Calculated properties

[DD-PBE0 on r2SCAN geometries] extra Li atom in porous organosilicate glass (SiCOH) with two methyl groups to three Si, charge +1, Fermi level at mid-gap, mean over cells' lowest sites (remark: not checked against measurements; the glass is a bond-switching model): solution energy relative to a free Li atom = -3.68 eV
[r2SCAN+rVV10//rev-vdW-DF2] decomposition of adsorbed Ni(C₂H₅)Cl to adsorbed NiCl and adsorbed C₂H₅ on Al/Ni-terminated NiAl(110) (remark: this method puts whole depositions too far uphill): reaction energy with each species adsorbed separately = 0.66 eV
[ωB97X-D3(BJ)] gaseous SiF2Cl2⁻, doublet, anion of: dichlorodifluorosilane: charge on the Si atom from Hirshfeld population analysis (HPA) = 0.23 e, Hirshfeld partial charge on each fluorine atom = -0.25 e, Hirshfeld partial charge on each chlorine atom = -0.36 e, spin population (Hirshfeld) of the silicon atom = 0.57, Hirshfeld spin density on each fluorine atom = 0.03, Hirshfeld spin density on each chlorine atom = 0.19
[rev-vdW-DF2//r2SCAN+rVV10] amorphous SiO₂ surface with an OH density of 4.1 nm⁻², reaction [C4H11O2Si]* + Ru(tmm)(CO)3 → [C4H11O2Si]Ru(tmm)(CO)2* + CO (Ru(tmm)(CO)3 = tricarbonyl(trimethylenemethane)ruthenium) at a full inhibitor layer of butyltrihydroxysilane (bound by Si(nBu)(OH)3 + H* → SiC4H11O2* + H2O; 2.8 per nm²), 1.45 nm² cell (remark: not checked against measurements; one patch of a glass that a learned potential made; the slab has a lower form): reaction energy to the adsorbed products, relative to the separated reactants = 0.83 eV
[ωB97M-V/C-PCM//B3LYP-D4] the aqueous cleavage of the Si-Ge bond of SiH2(GeH3)-GeH3 (a cluster model of SiGe) by HF with acetic acid, 3 further explicit waters, etchant at 1 mol/L, its parts already together, associative path (remark: this method missed its lab check; in ωB97M-V/SMD it lies below a neighboring minimum, so is no barrier from that side): free energy of the second transition state (Si–Ge bond breaking) relative to the isolated reactants at 25 °C = 101.4 kJ/mol, G(TS3, H transfer) − G(isolated reactants) at 25 °C = 88.4 kJ/mol
[PBEsol (partly with r2SCAN force constants) + T-matrix and Boltzmann transport] zinc-blende InAs, Er incorporated on the In sublattice, 1 × 10²⁰ neutral defects per cubic centimeter (remark: the same calculation in r2SCAN missed its lab check; the host's gap nearly or wholly closes in this functional): lattice thermal conductivity κ_L at 300 K in the mass-only approximation for defect scattering = 17.9 W m-1 K-1, lattice thermal conductivity at 300 K with defect scattering from force-constant changes only = 11.8 W m-1 K-1
[RPBE on rescaled r2SCAN geometries] molybdenum disilicide (I4/mmm, #139), unsupported nanowire of diameter 1.06 nm with its axis along [100], made, 21 atoms per repeat, as Mo7Si14 (remark: this method missed its lab check on elements' work functions): work function = 4.60 eV
[HSE06] wurtzite gallium nitride, B_Ga–Vac_Ga complex, net spin 1 μB at charge -2 and 0 μB at charge -3: (2-/3-) level relative to the valence band maximum = 2.29 eV, (2-/3-) level's depth below the conduction band minimum = 0.92 eV
[r2SCAN on r2SCAN+rVV10 geometries] OH-terminated amorphous Al₂O₃ (7.2 OH nm⁻²), C atom (bonded to 3 H and Si) of intact adsorbed SiMeCl3, coverage 0.90 per nm² (remark: one small patch, and a learned potential made the glass; the surface is metastable, as it has a lower form; at best metastable, as a reacted form is lower; a bond of the surface opens): Bader effective charge of carbon in the ground state = -0.76 e, Bader charge on core-ionised C, counting the hole's positive charge = -1.42 e, Bader electrons gained by the adsorbate upon core-hole creation (overestimates the charge transfer) = 0.09
[r2SCAN+rVV10//rev-vdW-DF2] decomposition of adsorbed BOC(CH₃)(CHC(CH₃)(O)) to adsorbed acetylacetonate and adsorbed atomic boron on the (0001) surface of ruthenium, acac: acetylacetonate (remark: not checked against measurements): reaction energy with each species adsorbed separately = 0.33 eV
[ωB97M-V//PBE0-D3(BJ)] gas-phase reaction [BH2(OMe)]2 → 2 BH2(OMe) (remark: not checked against measurements): enthalpy change of dissociation at 298 K = 45.3 kJ/mol, Gibbs free energy of reaction at 298 K and 1 bar = -11 kJ/mol, Gibbs free energy of reaction at 500 K and 1 bar = -50 kJ/mol, Gibbs free energy of reaction at 700 K and 1 bar = -88 kJ/mol
[scalar-relativistic PBE0] oxygen–iron neutral-atom pair in isolation, lowest electronic state found, relative to the separate atoms (remark: not checked against measurements): interatomic potential at 0.4 Å = 847.5 eV, interatomic potential at 0.45 Å = 599.0 eV, interatomic potential at 0.5 Å = 419.2 eV, interatomic potential at 0.6 Å = 211.5 eV, interatomic potential at 0.7 Å = 112.1 eV, interatomic potential at 0.8 Å = 62.09 eV